Computed values

Compound	Space group	Case	Theory	Remark	Result
rock-salt TiN	Fm-3m	Zr migration by the vacancy mechanism, path: the lowest for long-range travel, on Ti's site, paired with a vacancy of Ti	r²SCAN	not checked against measurements	diffusion barrier 4.52 eV; pressure derivative of the migration barrier, dE_m/dP 3.9 Å³; lowest slope of migration energy vs. tensile biaxial strain in the (001) plane among hop orientations -315 meV/%; dE_m/dε for in-plane biaxial strain, (001) plane (ε > 0 in tension, max. over orientations) -12 meV/%; minimum strain derivative of the migration barrier over orientations, uniaxial stress along [100] (tensile strain positive) -129 meV/%; (∂E<sub>m</sub>/∂ε)_max over orientations, uniaxial stress along [100], tension positive 120 meV/%
underdense amorphous InGaZnO<sub>4</sub> of density 5.24 g/cm³	-	O atom (bonded to 3 In and 1 Ga; to 2 In and 1 Ga without the defect; 2.65 Å from the defect) at interstitial H (charge -1; as H on metal; nearest metals Ga at 1.6 Å, In at 2.7 Å, Ga at 2.7 Å, Ga at 2.9 Å and Zn at 2.9 Å)	r²SCAN	such values missed their lab check; a learned potential made the glass; usually not the lowest form at this charge	nuclear quadrupole coupling constant C_Q of ¹⁷O 2.72 MHz; EFG asymmetry parameter η 0.88
Ge–Si bond cleavage in GeH(SiH<sub>3</sub>)(OH)-SiH<sub>3</sub> (a cluster model of SiGe) by OH⁻ in aqueous solution	-	3 further explicit waters, etchant at 1 mol/L, associative path	B3LYP-D4/C-PCM	this method missed its lab check; ωB97M-V's barriers for Ge and SiGe are far above those from measured etch rates	Gibbs free energy rise ΔG (25 °C, between the two barrier-defining points of ωB97M-V) 90.9 kJ mol⁻¹
amorphous Al2O3 with 7.2 OH per nm²	-	reaction O-H* + Ru(chd)(CO)3 → O-Ru(CO)3(chd·H)* (Ru(chd)(CO)3 = tricarbonyl(1,3-cyclohexadiene)ruthenium), 1.11 nm² cell, gas at 10 Pa	transition-state theory on r2SCAN+rVV10	this method missed its lab check on sticking probabilities; a lower path may exist; one patch of a glass that a learned potential made; the product can fall back, so it assumes a further step that takes 1 s; the slab has a lower form; with estimated vibrations	log10 of the net turnover frequency in s⁻¹ at 150 °C, neglecting competing reactions -16.0; log10 of the net turnover frequency in s⁻¹ at 250 °C, neglecting competing reactions -15.6; log10 of the net turnover frequency in s⁻¹ at 350 °C, neglecting competing reactions -15.4; log10 of the net turnover frequency in s⁻¹ at 450 °C, neglecting competing reactions -15.2
gas-phase ligand exchange Ir(EtCp)(chd) + AlCl3 → Ir(chd)Cl + Al(EtCp)Cl2	-	chd: 1,3-cyclohexadiene	PBE0-D3(BJ)//ωB97X-D3(BJ)	not checked against measurements	enthalpy of reaction at 298 K 144.6 kJ mol⁻¹
H in place of N at the 180° domain wall on (11-20) in wurtzite AlN	-	the armchair inversion boundary, charge +2, one defect per 107 Å² of wall, wall moving held flat	HSE06 on r2SCAN+rVV10 geometries	not checked against measurements	total barrier to moving the same area of domain wall with no defect present 2.017 eV
gaseous MoOF2⁺	-	doublet, cation of: difluorooxomolybdenum	ωB97X-D3(BJ)	-	distance between Mo and O 1.613 Å; distance from central Mo to ligand F 1.787 Å; F-Mo-F bond angle 117 °; angle subtended at Mo by F and O 110 °
an isolated pair of neutral Zr and Tl atoms	-	lowest electronic state found, relative to the separate atoms	scalar-relativistic LDA	not checked against measurements	V(r = 0.35 Å) 10854.6 eV; V(r = 0.4 Å) 7474.2 eV; V(r = 0.45 Å) 5228.1 eV; V(r = 0.5 Å) 3729.8 eV; V(r = 0.6 Å) 2045.2 eV; V(r = 0.7 Å) 1198.0 eV
monoclinic (P21/c) ZrO2 with Lu on 12.5% of the cation sites and Nb on 12.5% of the cation sites	-	stress-free, one quasi-random Zr24Lu4Nb4O64 cell	GGA-PBEsol	not checked against measurements	shortest edge length of the pseudo-cubic unit cell 5.124 Å; median of the three pseudocubic lattice parameters 5.211 Å; longest pseudocubic lattice parameter 5.293 Å
Cu	Fm-3m, #225	Mn substituting for Cu at the unstable stacking fault for 1/2[1-10] slip on (110)	PBEsol on r2SCAN geometries	not checked against measurements	segregation energy at the site closest to the fault plane (negative = bound) 0.074 eV; segregation energy at the lowest-energy site near the fault (negative = bound) -0.036 eV
polar orthorhombic (Pca21) HfO2 with Y on 12.5% of the cation sites, Ce on 6.25% of the cation sites and compensating vacancies on 3.12% of the O sites	-	stress-free, one quasi-random Hf26Y4Ce2O62 cell	GGA-PBEsol	not checked against measurements; the polar phase is strongly distorted	ε<sub>∞</sub> (mean) 5.19
(-111)-oriented monoclinic HfO<sub>2</sub> after surface hydroxylation (2.3 × 10¹⁴ terminal and 2.3 × 10¹⁴ bridging OH groups/cm²)	-	surface Hf atom (bonded to 6 O, and to O of the adsorbate; 1.6 Å below the adsorbate-free surface's top heavy atom; one of 3 alike) beside intact adsorbed Mo(CO)6, coverage 0.76 per nm²	r2SCAN ΔSCF on r2SCAN+rVV10 geometries	its lab check passed, but had no case like this; its calibration, in a metal, may not carry over; a bond of the surface opens; less sure for a transition metal in a compound	Hf 4f7/2 BE (vs. E<sub>vac</sub> of the adsorbate-free surface, one-point calibration to experiment) 21.41 eV
0.25 ML O(hcp)/Ru(0001)-(2×2)	-	C atom (in C2H5Zn; bonded to 2 H, C and Zn) of the adsorbed product of the step ZnEt2 → ZnEt* + Et*, coverage 0.99 per nm²	RPBE ΔSCF on r2SCAN+rVV10 geometries	not checked against measurements; the product may have lower forms	core-level C 1s binding-energy shift (relative to C bonded to 2 H, C and Zn in gaseous ZnEt2, after adding the adsorbate-free surface's work function) -1.12 eV
a-In<sub>2</sub>O<sub>3</sub>	-	In atom (bonded to 5 O; to 6 O without the defect; 2.63 Å from the defect) at an O vacancy holding one H (charge +1; as H on metal; the missing O was bonded to 4 In; nearest metals In at 2.2 Å, In at 2.2 Å, In at 2.4 Å, In at 2.6 Å and In at 3.6 Å)	LAK on r2SCAN geometries	such values missed their lab check, which had only other elements; a learned potential made the glass; includes a lasting rearrangement of the glass	¹¹⁵In nuclear quadrupole coupling constant (C_Q) 192 MHz
surface reaction CHC(CF<sub>3</sub>)O_ads → CC(CF<sub>3</sub>)O_ads + H_ads on single-crystal Ir(111)	-	-	rev-vdW-DF2	this method missed its lab check	forward activation barrier from the adsorbed reactant 0.60 eV
H-covered Si<sub>0.5</sub>Ge<sub>0.5</sub>(100)-(2×1) in which both atoms of every dimer carry one H each	-	reaction Si-H* + Ge2H6 → Si-GeH2(GeH3)* + H2, 1.22 nm² cell, gas at 10 Pa	transition-state theory on r2SCAN+rVV10	this method missed its lab check on sticking probabilities; one random arrangement of the alloy; with estimated vibrations	log10 of the net turnover frequency in s⁻¹ at 150 °C, neglecting competing reactions -21.6; log10 of the net turnover frequency in s⁻¹ at 250 °C, neglecting competing reactions -17.3; log10 of the net turnover frequency in s⁻¹ at 350 °C, neglecting competing reactions -14.4; log10 of the net turnover frequency in s⁻¹ at 450 °C, neglecting competing reactions -12.3
isolated Al atom dissolved in a-SiOₓ of composition x = 1.75	-	mean over cells' lowest sites	PBEsol on r2SCAN geometries	not checked against measurements; the glass is a bond-switching model	charge-state transition level (+3/+1) referenced to the VBM 0.05 eV; charge-state transition level (+1/0) referenced to the VBM 2.83 eV
β-Si3N4	P63/m	O on N's site next to a vacancy of Si, charge -3, on the N site with 3 Si at 1.73 Å, atom: N with 2 Si at 1.61 to 1.62 Å, 1.9 Å from the defect	r2SCAN ΔSCF	such values missed their lab check	N 1s core-level shift relative to the same site in the perfect crystal -4.13 eV; ΔE<sub>B</sub>(N 1s) relative to the perfect-crystal N site average -4.03 eV; initial-state contribution to the N 1s core-level shift relative to the same site in the perfect crystal -3.98 eV; final-state term of the N 1s CLS (referenced to the equivalent site in the defect-free bulk) -0.15 eV
scission of the Si-N bond of SiF<sub>3</sub>-NHSiH<sub>3</sub> (a Si3N4 model cluster) by NH<sub>2</sub>O⁻ in aqueous solution	-	3 further explicit waters, etchant at 1 mol/L, associative path	ωB97M-V/C-PCM//B3LYP-D4	this method missed its lab check; in ωB97M-V/SMD it lies below a neighboring minimum, so is no barrier from that side	free energy of the H-transfer transition state TS4 relative to the isolated reactants at 25 °C -41.8 kJ mol⁻¹; G(TS5) − G(separated reactants) for H transfer at 25 °C -56.4 kJ mol⁻¹
Si-I	-	gold–fluorine complex (Au<sub>Si</sub>–F<sub>i</sub>), charge +1, spin 1/2, about Cs symmetry, nucleus: Si with 4 Si at 2.34 to 2.35 Å, 3.72 Å from the atom with the most spin	DD-PBE0 on HSE06 geometries	-	spin-up minus spin-down electron count in the atom's Voronoi cell 0.053 electrons
the gas-phase ion-pair formation e⁻ + AlH3(PH3) → AlH2(PH3)⁺ + H⁻ + e⁻	-	-	CCSD(T)//ωB97X-D3(BJ)	not checked against measurements	thermodynamic energy threshold E<sub>thr</sub> at 0 K 8.75 eV
bixbyite Y<sub>2</sub>O<sub>3</sub>	-	nitrogen at the oxygen position, charge +2, spin 1/2, about C1 symmetry, nucleus: O with 4 Y at 2.17 to 2.35 Å, 4.65 Å from the atom with the most spin	r2SCAN on HSE06 geometries	in a test radical the isotropic part was over 25% off the all-electron value	isotropic hyperfine interaction with the oxygen-17 nucleus -2.43 MHz; ¹⁷O axial hyperfine parameter b with A∥ = a + 2b -1.48 MHz
dissociative electron ionisation of an isolated SiH(NSi<sub>2</sub>H<sub>6</sub>) molecule into SiH⁺, neutral NSi<sub>2</sub>H<sub>6</sub> and 2 outgoing electrons	-	-	B2GP-PLYP-D3(BJ)//ωB97X-D3(BJ)	not checked against measurements	thermodynamic energy threshold E<sub>thr</sub> at 0 K 12.56 eV
bare C54-TiSi2(001)	-	reaction [C4H10O3P]H* + Hf(NMe2)4 → [C4H10O3P]Hf(NMe2)3* + HNMe2 (Hf(NMe2)4 = tetrakis(dimethylamido)hafnium) at a full inhibitor layer of butylphosphonic acid (bound by BuPO3H2 → PC4H10O3* + H*; 3.8 per nm²), 1.57 nm² cell, gas at 10 Pa	transition-state theory on r2SCAN+rVV10	not checked against measurements; from a constrained structure, not a true saddle; other bonds change too; the slab has a lower form; the top may be a constrained point on the way into the layer; with estimated vibrations	Arrhenius activation energy of the reaction from the adsorbed state at 250 °C 0.40 eV; log10(A / s⁻¹) for the reaction from the adsorbed state at 250 °C 8.5; log10[k(250 °C)/s⁻¹] for the adsorbed precursor state reacting 4.7; log10 of the reverse rate constant in s⁻¹ at 250 °C 4.3; log10 of the fraction of impinging molecules that react at 250 °C -7.3